{"formula": "fluorinated α-Al2O3(0001), with 15.3 F per nm²", "case": "top Al atom (originally bonded to 3 O and 3 F) carrying 3 C2H5 (the surface has 3 F fewer), 1.37 nm² cell", "xc": "r2SCAN+rVV10", "Bader charge q of the aluminum atom [e]": 2.37, "total ligand charge from Bader analysis [e]": -2.29, "outward movement of the Al atom [angstrom]": 2.76, "length of the shortest bond between Al and a surface atom [angstrom]": 2.14, "N_b(Al–surface), remaining": 1}